| Formula | Method | Remark | Result |
|---|---|---|---|
| cubic PbSe(111) deposited on rhombohedral YOF(0001) | r2SCAN+rVV10 | - | work of separation (WoS) 0.20 J/m^2; shortest nearest-neighbor distance across the interface 2.85 Å; interface dipole 0.10 eV |
| orthorhombic LaRhO3(100)/orthorhombic Sb2S3(100) stack | r2SCAN+rVV10 with HSE06 band edges | - | valence band discontinuity ΔEv (positive if higher in LaRhO3) -0.60 eV; conduction band discontinuity ΔEc (positive if higher in LaRhO3) -0.24 eV |
| 4H-SiC(000-1) contacted by Nb6C5 | r2SCAN with HSE06 band edges | this method failed its lab check | n-type Schottky barrier height 0.61 eV; p-type Schottky barrier height 2.52 eV |
| cubic BAs(111)B deposited on tetragonal HfSiO4(100) | r2SCAN+rVV10 | - | work of separation (WoS) 0.90 J/m^2; shortest nearest-neighbor distance across the interface 1.35 Å; interface dipole 1.19 eV |
| AlN(10-10) contacted by ScCu | r²SCAN | - | interface energy per unit area 0.29 J/m^2 |
| InP(001) contacted by AuSn | r2SCAN with HSE06 band edges | this method failed its lab check | n-type Schottky barrier height 0.45 eV; p-type Schottky barrier height 0.89 eV |
| KTaxNb1−xO3 (x = 0.5)/BiAlxY1−xO3 (x = 0.5) heterojunction (substrate: SrTiO3(001)) | a dielectric-dependent hybrid+SOC | - | valence band discontinuity ΔEv (positive if higher in KTa0.5Nb0.5O3) -0.248 eV; calculated band gap Eg of KTa0.5Nb0.5O3 3.378 eV; calculated band gap Eg of BiAl0.5Y0.5O3 3.463 eV |
| cubic Fe(110) deposited on orthorhombic LaOS(111) | r2SCAN+rVV10 | - | shortest nearest-neighbor distance across the interface 1.92 Å; interface dipole 2.23 eV |